Mo(CO)6/SiCl4/H2 thermal ALD of MoSi2 on Mo/Si-terminated tetragonal MoSi2(110), doses: 10 Pa for 2 s then 100 Pa for 10 s then 100 Pa for 10 s, with 5 s purges; a mean-field microkinetic model on rev-vdW-DF2 (worse than guessing on published processes) (remark: this model missed its lab check; growth from the precursor alone may be false; the model has no sink for the precursor's carbon, so any that stays limits growth; no growth of MoSi2, with solid SiO2 favoured; that may be false, as this functional puts deposition too far uphill); net per-cycle Mo growth at 100 °C: 0.00 atoms/nm²; net per-cycle Si growth at 100 °C: 0.00 atoms/nm²; net per-cycle Mo growth at 200 °C: 0.11 atoms/nm²; net per-cycle Si growth at 200 °C: 0.23 atoms/nm²
Mo2N deposited by thermal ALD (MoOCl4 pulse, then H2 pulse, then NH3 pulse) on Mo/N-terminated β-Mo2N(001), doses: 10 Pa for 2 s then 100 Pa for 10 s then 100 Pa for 10 s, with 5 s purges; a mean-field microkinetic model on optB88-vdW//rev-vdW-DF2 (worse than guessing on published processes) (remark: this model missed its lab check; the model lacks some of a nitride's states, so a lack of growth may be false; saturation is unsure, as dense layers rebuild the surface; no growth of Mo2N, with solid MoCl2 favoured; that may be false, as this functional puts deposition too far uphill); net per-cycle Mo growth at 100 °C: 0.00 atoms/nm²; net per-cycle N growth at 100 °C: 0.00 atoms/nm²